Computed values

Within rigid-ion Morse (force field), GeSiO4 (Cmmm) (+1.6% biaxial strain in the (001) plane) is found to have an E_strain of 6.211 meV per atom and an average in-plane stress (σxx + σyy)/2 (tensile > 0) of 6.728 GPa. RuCo2Si6 (P-3m1) (+2% biaxial strain in the (11-20) plane) was studied in GGA-PBEsol (remark: doubtful), where its E_strain equals 8.571 meV per atom. Within r²SCAN, Nb₂Ta₂AsP₃ (Pmm2, No. 25) (under uniaxial strain of -2.4% in the [100] direction) is found to have an E_strain of 8.067 meV per atom and a σ (uniaxial, tension positive) of -6.594 GPa. CdTeMoO₆ (P4̄2₁m, No. 113) (+2.4% biaxial strain in (001), no Poisson relaxation) was studied in PBE+D3(BJ), where its E_strain equals 8.303 meV per atom and its average in-plane stress (σxx + σyy)/2 (tensile > 0) equals 4.044 GPa. Within MACE-MPA-0 (machine-learned potential), Sn₅Cu₆ (C2/c, No. 15) (+3% biaxial strain in (001), no Poisson relaxation) is found to have an E_strain of 15.62 meV per atom and an average in-plane stress (σxx + σyy)/2 (tensile > 0) of 4.172 GPa. Within WC, perovskite AlTi₃N (-0.75% biaxial strain parallel to (001)) is found to have an E_strain of 0.537 meV per atom and an average in-plane stress (σxx + σyy)/2 (tensile > 0) of -1.222 GPa. Within PET-MAD-S 1.6 (machine-learned potential), RuSbS (P2₁/c, No. 14) (+1.5% axial strain along [010] at fixed cross-section) is found to have an E_strain of 3.716 meV per atom and a σ (uniaxial, tension positive) of 4.133 GPa. thortveitite-type In₂Ge₂O₇ (C2/m, No. 12) (+2.4% axial strain along [001] at fixed cross-section) was studied in MACE-MPA-0+D3(BJ) (machine-learned potential), where its E_strain equals 4.558 meV per atom and its σ (uniaxial, tension positive) equals 4.539 GPa.